gas-phase reaction HfCp2(OtBu)2 → HfCp2(OH)(OtBu) + Me2C=CH2 by transition-state theory on PBE0-D3(BJ) (remark: not checked against measurements) → log10 of the high-pressure rate constant in s⁻¹ (200 °C) -14.1, log10 of the high-pressure rate constant in s⁻¹ (300 °C) -9.2, log10 of the high-pressure rate constant in s⁻¹ (400 °C) -5.8
amorphous phase of In-Ga-Zn-O with 1:4:1 cation stoichiometry, O atom (bonded to 3 Ga and 1 Zn; 3.27 Å from the defect) at interstitial H (charge -1; as H on metal; nearest metals Ga at 1.6 Å, Zn at 2.5 Å, Ga at 2.7 Å, In at 2.9 Å and In at 3.3 Å) by HSE06 on r2SCAN geometries (remark: such values missed their lab check; a learned potential made the glass; usually not the lowest form at this charge; the sign means little, as η is near 1) → quadrupole coupling C_Q of ¹⁷O -2.47 MHz
amorphous phase of In-Ga-Zn-O with 3:1:1 cation stoichiometry, O atom (bonded to 1 In and 2 Ga; 3.92 Å from the defect) at an O vacancy holding one H (charge -1; as H on metal; the missing O was bonded to 2 In and 1 Zn; nearest metals In at 1.6 Å, In at 2.1 Å, In at 2.2 Å, Zn at 2.6 Å and Zn at 3.1 Å) by r²SCAN (remark: not checked against measurements; a learned potential made the glass; it may ionize in a larger cell; metals trap two of the electrons, and in HSE06 such forms are almost never as stable as charge +1; without the cell's charged background, about 0.2 eV higher per unit of positive charge; with the core hole its sign may differ) → initial-state O 1s binding-energy shift (relative to its element's mean in the defect-free film) -0.41 eV, initial-state O 1s binding-energy shift (relative to the same atom without the defect) -0.14 eV
Si dangling bond (backed by three O) with added CH3 near the interface of SiO2 on Si(001), at a depth of 3.1 Å in amorphous SiO2 from interface 1 by r²SCAN (remark: one site in one model; this method missed its lab check) → C-H bond length (charge state 0) 1.089 Å, harmonic C-H stretch wavenumber (charge state 0) 3113 cm-1, anharmonic C-H stretch wavenumber (charge state 0) 3001 cm-1, harmonic C-D stretch wavenumber (charge state 0) 2285 cm-1, anharmonic C-D stretch wavenumber (charge state 0) 2224 cm-1
gaseous Zn(NiPr2), name: (diisopropylamido)zinc by binary-encounter-Bethe (BEB) theory on Hartree-Fock orbitals with an ωB97M-V threshold (remark: not checked against measurements) → peak total electron-impact ionization cross section 20.9 Å², electron energy at the peak of the ionization cross section 76 eV
OsO3⁻ formation by gas-phase elimination of atomic O from OsO4⁻ by ωB97M-V//ωB97X-D3(BJ) (remark: not checked against measurements; unsure, as CCSD(T) disagrees) → dissociation energy at 0 K 4.01 eV
isolated Na⁰–Au⁰ atom pair, state: lowest found, energy reference: free atoms by scalar-relativistic MP2 (remark: not checked against measurements) → interaction energy (1.1 Å apart) 69.12 eV, interaction energy (1.2 Å apart) 44.62 eV, interaction energy (1.4 Å apart) 17.90 eV, interaction energy (1.5 Å apart) 11.05 eV, interaction energy (1.6 Å apart) 6.499 eV, interaction energy (1.8 Å apart) 1.358 eV
isolated P⁰–Rb⁰ atom pair, state: lowest found, energy reference: free atoms by scalar-relativistic Hartree-Fock (remark: not checked against measurements) → interaction energy (0.5 Å apart) 1137.2 eV, interaction energy (0.6 Å apart) 640.3 eV, interaction energy (0.7 Å apart) 392.2 eV, interaction energy (0.8 Å apart) 258.4 eV, interaction energy (0.9 Å apart) 178.0 eV, interaction energy (1 Å apart) 122.4 eV